In experiments on NaBr (Fm-3m) at ambient pressure, the band gap is 7.4 eV.
Task: estimate the r2SCAN result for NaCl-type NaBr (at a pressure of 1.5 GPa).
Answer: theoretical direct gap E_g,dir 5.269 eV

Q: What does rev-vdW-DF2 give for Zr2Se3Te (P3m1)?
A: The elastic tensor component C33 is 39.71 GPa, the elastic tensor component C44 is 11.81 GPa and the Poisson's ratio (Voigt–Reuss–Hill average) is 0.225.